Calculated properties

rock-salt MgO supercell with 1 of its 16 Mg atoms replaced by Ba, vanishing stress tensor; DFT-LDA (remark: not checked against measurements); energy relative to 0.937 rock-salt MgO + 0.063 rock-salt BaO: 285.3 meV per formula unit
Ta(CH3O)4N adsorbed on N-terminated ε-TaN(10-11); rev-vdW-DF2 (remark: this method missed its lab check); ΔE_form, energy zero set by solid Ta and CH4, H2O, NH3 and H2 gases: -3.34 eV
the reaction SiBr* → Br* + Si* on Mo(110) precovered with 14.3 Si per nm², 1.12 nm² cell; optB88-vdW//rev-vdW-DF2 (remark: the same calculation in rev-vdW-DF2 missed its lab check on clean surfaces' barriers; the surface itself rearranges; the layer rearranges into a higher form than its reference, and a lower one may exist; a lower path, on which other bonds change too, may exist); Ea of the reverse step, with the products adsorbed apart as the reference: 0.87 eV
chd adsorbed on Si-terminated Mo3Si(110), chd: 1,3-cyclohexadiene; optB88-vdW//rev-vdW-DF2 (remark: the same calculation in rev-vdW-DF2 missed its lab check); adsorption energy E_ads (negative = bound): -1.40 eV; formation energy with CH4(g) and H2(g) as reference states: 5.10 eV
Si, In_Si–Si_i complex, charge 0, spin 1/2, about Cs symmetry, nucleus: Si with 4 Si at 2.35 to 2.37 Å, 2.8 Å from the atom with the most spin; HSE06 hybrid DFT (remark: probably depends on the cell's size; the isotropic part lacks core polarization); ²⁹Si principal hyperfine coupling constant (smallest in magnitude): -87.0 MHz; median-magnitude eigenvalue of A(²⁹Si): -87.7 MHz; largest-magnitude principal component of A(²⁹Si): -87.9 MHz
amorphous In-Ga-Zn-O (In:Ga:Zn = 1:1:4), Ga atom (bonded to 4 O; 3.65 Å from the defect) at an O vacancy (charge +2; the missing O was bonded to 1 In and 3 Zn; nearest metals Zn at 1.9 Å, Zn at 2.1 Å, In at 2.2 Å, Zn at 2.5 Å and Zn at 3.6 Å); r2SCAN meta-GGA (remark: not checked against measurements; a learned potential made the glass; without the cell's charged background, about 0.2 eV higher per unit of positive charge; with the core hole its sign may differ); Ga 1s BE shift (initial state only) vs. mean Ga BE of the defect-free film: -0.45 eV; initial-state ΔBE(Ga 1s) vs. the same atom without the defect: 0.11 eV
free-standing (110) slab of tetragonal (P42/nmc) HfO2 with 4 cation layers, indices for (a, b, c) = (3.6, 3.6, 5.2) Å, 2 H2O(ads) per 26 Å² on each side; HSE06 on r²SCAN+rVV10 geometries (remark: this method missed its lab check; sensitive to the arrangement of H; the k-mesh can miss a band edge); ionisation potential from the bulk valence band maximum averaged over the two faces: 6.53 eV
4H-SiC in P63mc, Ba on Si's site, 4H polytype, quasi-cubic (k) Si site, charge -2, no free-carrier scattering, averaged over directions; PBEsol (partly with r²SCAN force constants) + T-matrix and Boltzmann transport (remark: the same calculation in r2SCAN missed its lab check on dopants that give free carriers; the defect's scattering is probably a little low; from a small supercell, whose images affect the defect strongly); lattice thermal conductivity κL (300 K, 1e17 defects/cm³): 421 W m⁻¹ K⁻¹; kL (300 K, defect conc. 1e18 cm⁻³): 394 W m⁻¹ K⁻¹; κL at 300 K with 1 × 10¹⁹ defects/cm³: 285 W m⁻¹ K⁻¹; phonon thermal conductivity at 300 K and a defect density of 1 × 10²⁰ cm⁻³: 118 W m⁻¹ K⁻¹
a 6-atom Ir cluster on Pt(111), unreacted with the surface; DFT (PBEsol) (remark: the same calculation in r2SCAN+rVV10 missed its lab check); energy of the heaped or upright form less the flat-lying form: 0.73 eV
H-loss channel forming SiCl⁻ in DEA to gaseous SiHCl; PBE0-D3(BJ)//ωB97X-D3(BJ) (remark: not checked against measurements); reaction threshold energy from thermochemistry at 0 K: 1.64 eV
AlAs, point defect H_As, neutral, H relaxed off-center, resembling a vacancy-interstitial pair; HSE06 (partly with r²SCAN force constants) + T-matrix and Boltzmann transport (remark: the same calculation in r2SCAN missed its lab check); defect density threshold for 10% suppression of κph at T = 300 K: 2e+18 per cm³; defect density threshold for 50% suppression of κph at T = 300 K: 2.6e+19 per cm³
Si2H6* + F* → SiH3SiH2* + HF* on W(110); optB88-vdW//rev-vdW-DF2 (remark: not checked against measurements; an adsorbate has partly split); reaction energy with each species adsorbed separately: 1.36 eV
gadolinium-doped tetragonal ZrO2 (space group P42/nmc) with Gd on 6.25% of its cation sites and compensating vacancies on 1.56% of its O sites, zero stress, one Zr30Gd2O63 special quasirandom structure (SQS); r²SCAN+rVV10 (remark: not checked against measurements); smallest of the three pseudocubic lattice parameters: 5.102 Å; intermediate pseudo-cubic cell parameter: 5.110 Å; longest pseudocubic lattice constant: 5.187 Å
monoclinic Hf0.5Zr0.5O2 (P21/c) alloyed with Mg and W at 3.12% and 3.12% of the metal sites, respectively, zero stress, one Hf15Zr15MgWO64 special quasirandom structure (SQS); r²SCAN+rVV10; ECN of W: 6.3; mean bond distance of W to its bonded neighbours: 1.972 Å; ECN of O: 3.4; mean bond distance of O to its bonded neighbours: 2.124 Å
gas-phase HC3N fragmenting into CHCC and atomic nitrogen, parent molecule: cyanoacetylene; B2GP-PLYP-D3(BJ)//ωB97X-D3(BJ) (remark: not checked against measurements); bond strength (BDE, 0 K): 8.47 eV
isolated Fe⁰–Re⁰ atom pair, lowest electronic state identified; scalar-relativistic r²SCAN; energy spacing of the two most stable electronic configurations identified at an interatomic distance of 1.6 Å: 0.64 eV; energy spacing of the two most stable electronic configurations identified at an interatomic distance of 1.8 Å: 0.21 eV; energy spacing of the two most stable electronic configurations identified at an interatomic distance of 2 Å: 0.23 eV